We ran HSE06 on monoclinic PbSnZnSe3 (P2_1/m, no. 11) and found that its average distance from the Zn site to its 4 nearest neighbors is 2.504 Å. When monoclinic Zn6S5Te (C2, no. 5) is calculated with r2SCAN, the average distance from the Zn site to its 4 nearest neighbors is 2.389 Å.